Formula; Space group; System; Theory; on-state current of the n-type transistor [μA/μm]
orthorhombic Hg(OH)F; P212121, No. 19; -; DEVSIM, from AMSET on HSE06's bands; 355
orthorhombic Hg2BeTe3; Cmc21, No. 36; carriers: electrons, level: amset, length: 16, thickness: 5, oxide: 1, gates: 2, supply: 0.7, off: -8; DEVSIM, from AMSET on r2SCAN's bands; 1318